Simulation summary

Compound & Case & Functional & Remark & Deuterium kinetic isotope effect (k$_H$/k$_D$) on the forward rate constant at 125 °C & Deuterium kinetic isotope effect (k$_H$/k$_D$) on the forward rate constant at 400 °C \\
\hline
a Si dangling bond (backed by one Ge, one O and one Si) near the interface of HfO2/SiO2 on Si0.5Ge0.5(001) strained to Si & 0.4 Å into the Si0.5Ge0.5 from interface 4, the lower (001) face of Si0.5Ge0.5 against SiO2, total charge 0, reaction: Si-H + H2O → Si-OH + H2 & r2SCAN + harmonic transition-state theory & one path at one site in one model; only H's modes are counted; no tunnelling; not checked against measurements & 4.1 & 2.5 \\